First-principles data

formula	symmetry	case	functional	remark	formation energy from the elements [eV/atom]
Ca2LiPt4Ge3	P-4m2	-	r²SCAN	-	-0.87
In2Si2O7	C2/m	-	SevenNet-0 (machine-learned potential)	-	-2.28
AuInSe₂	R3̄m, No. 166	-	MS2	doubtful: it includes the strain energy of another functional's geometry	-0.26
C₂₆H₁₆S₂	P2/c, No. 13	-	vdW-DF-cx	doubtful: it includes the strain energy of another functional's geometry	0.15
Bi₅SeS₄	Immm, No. 71	-	r²SCAN	-	-0.11
Zr₃PtNiAgAl₃	P6̄2c, No. 190	-	MACE-MPA-0 (machine-learned potential)	-	-0.65
GeSn₁₁	P31m, No. 157	-	r²SCAN	-	0.02
K₂ZrTaC₆	Fm3̄m, No. 225	-	MACE-MPA-0 (machine-learned potential)	-	1.57
Zr₃Co₂Ga₃	P6̄2m, No. 189	-	r²SCAN	-	-0.51
HgInTeI	P3m1, No. 156	-	rVV10	-	-0.39
Ru3Te4	R-3m	-	OFR2	doubtful: it includes the strain energy of another functional's geometry	0.04
NdRh6Ge4	P-6m2	-	rMS-RPBEl	doubtful: it includes the strain energy of another functional's geometry	-0.81
NbBAsO	P4/nmm, No. 129	-	HSE06	doubtful: it includes the strain energy of another functional's geometry	-0.20
Mn₂Ge	P6₃/mmc, No. 194	FM state	optB88-vdW	-	0.00
AgAuAl₂O₄	C2, No. 5	-	MACE-MPA-0+D3(BJ) (machine-learned potential)	-	-1.77
W4PtGaS8	F-43m	-	r²SCAN	-	-0.59
Li₂In₂SiS₆	Cc, No. 9	-	MACE-MPA-0+D3(BJ) (machine-learned potential)	-	-0.98
TaPt₆Pb	P4/mmm, No. 123	-	HSE06	-	-0.55
Ti₂WB₂	P4/mbm, No. 127	-	PET-MAD-S 1.6 (machine-learned potential)	-	-0.74
Ta₅C₃As₂	R3̄m, No. 166	-	r²SCAN	-	-0.66
MgIrRuNiC	Pmmm, No. 47	-	PBEsol	-	-0.06
Pb₅Sn₃	P4/mmm, No. 123	-	PET-OMat-S (machine-learned potential)	-	0.02
Pt4AgPdSi2	Cm	-	LDA	doubtful: it includes the strain energy of another functional's geometry	-0.44
Au₂CdGeTe₄	Amm2, No. 38	-	SCAN	doubtful: it includes the strain energy of another functional's geometry	-0.12
Hf₅N₄	I4/m, No. 87	-	r²SCAN	-	-1.80
Ni₃CuIn₂	P3m1, No. 156	-	optB88-vdW	doubtful: it includes the strain energy of another functional's geometry	0.31
Zr₂VAu	P4/mmm, No. 123	-	AM05	doubtful: it includes the strain energy of another functional's geometry	-0.21
ScRhPb	Pnma, No. 62	-	HSE06	-	-0.70
Pt5Ni7	Cm	-	SevenNet-0 (machine-learned potential)	-	0.02
MoRh₂	I4/mmm, No. 139	-	RPA@r2SCAN	-	-0.14
YGe₂	P6/mmm, No. 191	-	PBEsol	-	-0.57
V₆PdGa	Pm3̄, No. 200	-	TM	doubtful: the cell isn't fully relaxed	-0.19